{"formula": "LaO5Ti2", "sg": "Pmmn, #59", "case": "(0 1 1) surface, O termination above La", "xc": "DFT (r2SCAN)", "directionally averaged tensile surface stress [N/m]": 1.6}
{"formula": "2H-S2W", "sg": "P63/mmc, #194", "case": "Ru_i center", "xc": "hybrid DFT (HSE06)", "zero-phonon line for electron capture in charge state +1 [eV]": 1.04, "lattice reorganization energy λ (e⁻ capture, initial q = +1) [eV]": 0.13, "average phonon energy ⟨ħω⟩ for electron trapping at a defect of charge +1 [meV]": 38, "lower-bound estimate of the Huang–Rhys parameter S for electron trapping in charge state +1": 3.3, "classical barrier height Eb for radiationless electron capture at defect charge +1 [eV]": 1.65, "emission peak energy for radiative electron capture in charge state +1 [eV]": 0.91}
{"formula": "Cs3NaPb4", "sg": "Cmcm", "case": "(010) surface, ending in Cs over 2 Pb", "xc": "DFT (r2SCAN)", "surface energy [J/m^2]": 0.25}
{"formula": "Hf2N2S", "sg": "P-3m1, #164", "case": "C_N center", "xc": "hybrid DFT (HSE06)", "remark": "further charges may be stable", "charge-state transition level (2+/+) referenced to the VBM [eV]": 0.35, "charge-state transition level (2+/+) under the CBM [eV]": 1.41, "charge-state transition level (+/-) referenced to the VBM [eV]": 0.41, "charge-state transition level (+/-) under the CBM [eV]": 1.35}
{"formula": "Mn3O2Sb2Sr2", "sg": "I4/mmm, #139", "case": "(0 0 1) surface, a half-occupied layer of Sr termination above Sb", "xc": "DFT (r2SCAN)", "E_vac − EF [eV]": 1.78}
{"formula": "YAgHfS4", "sg": "Imma", "case": "(011) surface, ending in half a plane of Y over Ag", "xc": "DFT (r2SCAN)", "surface relaxation Δz of the outer Y atoms (relative to the slab center, outward positive) [angstrom]": -0.35}
{"formula": "MgSnP2", "sg": "I-42d", "case": "Sn vacancy, in the growth that favours it most", "xc": "r2SCAN with HSE06 band edges", "remark": "further charges may be stable", "E_f(q = +2, EF = E_VBM) [eV]": 1.13, "E_f(q = +1, EF = E_VBM) [eV]": 1.62, "E_f(q = 0, EF = E_VBM) [eV]": 2.20, "E_f(q = -1, EF = E_VBM) [eV]": 4.32, "E_f(q = -2, EF = E_VBM) [eV]": 6.28, "E_f(q = -3, EF = E_VBM) [eV]": 9.04}
{"formula": "Ag2MgS4Sn", "sg": "P-42m, #111", "case": "Mg_Ag center", "xc": "r2SCAN with HSE06 band edges", "remark": "further charges may be stable", "number of unpaired electrons in the +1 charge state": 0.00, "number of unpaired electrons in the 0 charge state": 1}